* cubic rocksalt (B1) ZnO with 75% magnesium substitution on the cation sublattice, zero external stress, random alloy modelled by one Mg36Zn12O48 SQS: DFT (r2SCAN) (remark: not checked against measurements) lattice constant a 4.221 Å
* Pca2₁ HfO2 with 6.25% Sn on the cation sites, (111) film, in-plane biaxial strain 0%, a single quasi-random Hf30Sn2O64 configuration: DFT (PBEsol) (remark: not checked against measurements) lattice constant a 5.236 Å, lattice constant b 5.014 Å, cell length c 5.043 Å
* wurtzite-type AlN with chromium substituted on 8.33% of the cation sites, zero external stress, random alloy modelled by one Al44Cr4N48 SQS: DFT (r2SCAN) (remark: not checked against measurements) lattice constant a 3.129 Å, cell length c 4.960 Å
* zinc-blende-structured GaN with 2.08 compensating cation vacancies per 100 cation sites and 2.08 compensating N vacancies per 100 N sites, Ga47N47 supercell, zero stress: r2SCAN+rVV10 lattice constant a 4.486 Å